Q: What does LAK on r2SCAN geometries give for an O atom (bonded to 2 In, 1 Ga and 1 Zn; 4.00 Å from the defect) at an O vacancy (charge +2; the missing O was bonded to 2 In and 1 Ga; nearest metals In at 2.2 Å, Ga at 2.7 Å, Zn at 2.7 Å, In at 2.7 Å and Zn at 3.0 Å) in amorphous In-Ga-Zn oxide (In:Ga:Zn = 2:1:1) (remark: such values missed their lab check; a learned potential made the glass)?
A: The quadrupole coupling C_Q of ¹⁷O is 2.76 MHz.

Task: estimate the r2SCAN result for an O atom (bonded to 3 In at 2.08 to 2.17 Å) in amorphous InGaZnO4 of low density (4.75 g/cm³) (defect-free, quenched sample 5) (remark: such values missed their lab check; a learned potential made the glass).
Answer: quadrupole coupling C_Q of ¹⁷O 3.57 MHz and field-gradient asymmetry η 0.67

Q: What does LAK on r2SCAN geometries give for an O atom (bonded to 3 In and 1 Zn; 3.19 Å from the defect) at interstitial H (charge -1; as H on metal; nearest metals Zn at 1.7 Å, Zn at 1.8 Å, In at 2.4 Å, In at 3.2 Å and Ga at 3.2 Å) in a-InGaZnO (In:Ga:Zn = 4:2:3) (remark: such values missed their lab check; a learned potential made the glass; usually not the lowest form at this charge; includes a lasting rearrangement of the glass)?
A: The quadrupole coupling C_Q of ¹⁷O is 2.55 MHz.

Q: What does r2SCAN with semicore states give for an O atom (bonded to 2 In and 2 Zn at 1.99 to 2.17 Å) in amorphous In-Ga-Zn oxide (In:Ga:Zn = 3:1:1) (defect-free, quenched sample 3) (remark: such values missed their lab check; a learned potential made the glass)?
A: The quadrupole coupling C_Q of ¹⁷O is 3.09 MHz.